DFT results

With RPBE, we obtain for Mg solute at the (10-11)[1-210] symmetrical tilt grain boundary in hcp Ru (0.66 nm² per solute atom) (remark: the same calculation in r2SCAN missed its lab check) a solute segregation energy to the lowest-energy site from a substitutional site in bulk Ru (negative if bound) of -0.30 eV. With r²SCAN, we obtain for Mo at the coincidence interface of Ru(0001) with N-terminated TiN(111) (substituting on the most open Ru site, one solute atom per 1.01 nm², matched at 16:13 surface cells, rotated by 13.9°, TiN strained by 0.3% and 0.3%) (remark: not checked against measurements; an idealized interface, with no sites tried inside the TiN) a dopant or impurity segregation energy, bulk Ru substitutional site as zero (negative if trapped) of -0.13 eV.